Simulation summary

Ti6CN in P-31c, neutral N vacancy, 48-atom cell by hybrid DFT (HSE06) -> electronic density of states near the Fermi level (within about 0.4 eV) 0.559 states/eV per atom
Ca3TlN in Pm-3m, Na substituting for Ca, 1 in 24 by DFT (r2SCAN) (remark: doubtful) -> electronic density of states near the Fermi level (within about 0.4 eV) 0.621 states/eV per atom
TaN in P63/mmc by OFR2 -> electronic density of states near the Fermi level (within about 0.4 eV) 0.173 states/eV per atom
Al2AgZr2 in P4/mbm, neutral Ag_Al, calculated in a cell of 40 atoms by DFT (r2SCAN) -> electronic density of states near the Fermi level (within about 0.4 eV) 0.479 states/eV per atom
HfSTe in P-3m1, Sb_Te, 1 out of 8 by DFT (r2SCAN) -> electronic density of states near the Fermi level (within about 0.4 eV) 0.255 states/eV per atom
LaGeI in P-3m1, neutral Ge_i, calculated in a cell of 24 atoms by HSE06+D3(BJ) -> electronic density of states near the Fermi level (within about 0.4 eV) 0.196 states/eV per atom
Cu2SiTe3 in Cm by PBEsol+D3(BJ) -> electronic density of states near the Fermi level (within about 0.4 eV) 0.187 states/eV per atom
ordered VMoGe1.5Si2.5 in Amm2 by MS-B86bl -> electronic density of states near the Fermi level (within about 0.4 eV) 0.353 states/eV per atom
InTa3 in Pm-3n by SOGGA11 -> electronic density of states near the Fermi level (within about 0.4 eV) 1.230 states/eV per atom
Ga3CoSc in Pm-3m, neutral Va_Co, calculated in a cell of 30 atoms by DFT (PBEsol) -> electronic density of states near the Fermi level (within about 0.4 eV) 0.469 states/eV per atom
Hf2Ti3Si4 in P21/c by DFT (PBEsol) -> electronic density of states near the Fermi level (within about 0.4 eV) 0.588 states/eV per atom
Pd2Ca6Ge in P31m, Pt_Pd, 1 out of 6 by hybrid DFT (HSE06) -> electronic density of states near the Fermi level (within about 0.4 eV) 0.462 states/eV per atom
InSc2N in R-3m by DFT (PBEsol) -> electronic density of states near the Fermi level (within about 0.4 eV) 0.514 states/eV per atom
Pt5Ti3 in P4/mmm by hybrid DFT (HSE06) -> electronic density of states near the Fermi level (within about 0.4 eV) 0.361 states/eV per atom
W3Ta3Si2Ge in P-62m by DFT (PBEsol) -> electronic density of states near the Fermi level (within about 0.4 eV) 0.377 states/eV per atom, mixing energy relative to TaWSi and TaWGe in the P-62m structure 47.94 meV/atom
Hf4ZnN2 in P21/m, neutral H interstitial, 28-atom cell by hybrid DFT (HSE06) -> electronic density of states near the Fermi level (within about 0.4 eV) 0.238 states/eV per atom
Fe2Ta2LaSr3O12 in P1, F_O (site 3 of 12), 8.33% F substitution by SOGGA -> electronic density of states near the Fermi level (within about 0.4 eV) 0.307 states/eV per atom, spin polarisation near the Fermi level -99.98 %, total spin magnetic moment of the cell 8 μ_B, max. atomic spin moment ms 3.596 μ_B
Ag4Pt3 in R3, Au_Ag (site 1 of 2), 1 out of 16 by DFT (PBEsol) -> electronic density of states near the Fermi level (within about 0.4 eV) 0.670 states/eV per atom
WNbTiN3 in P3m1, neutral Va_N (next to 3 Nb and 3 Ti), calculated in a cell of 24 atoms by DFT (r2SCAN) -> electronic density of states near the Fermi level (within about 0.4 eV) 0.363 states/eV per atom
Pt4Ni3Al2 in C2/m, Au substituting for Pt (next to 4 Al, 4 Ni and 4 Pt), 1 in 16 by vdW-DF -> electronic density of states near the Fermi level (within about 0.4 eV) 0.989 states/eV per atom
AuCaBa2 in P4/mmm, Zn_Au, 1 out of 8 by DFT (r2SCAN) -> electronic density of states near the Fermi level (within about 0.4 eV) 0.982 states/eV per atom
CuMgCa in P2_1/c, Li_Mg, 1 out of 8 by hybrid DFT (HSE06) -> electronic density of states near the Fermi level (within about 0.4 eV) 0.465 states/eV per atom
SnY5Se4 in I4/m, Te_Se, 1 out of 12 by r2SCAN+SOC -> electronic density of states near the Fermi level (within about 0.4 eV) 0.410 states/eV per atom
CoRh2IrZr4 in Pm by DFT (r2SCAN) -> electronic density of states near the Fermi level (within about 0.4 eV) 0.614 states/eV per atom, mixing energy relative to Zr4Rh3Co and Zr4Ir3Co in the Pm structure -5.595 meV/atom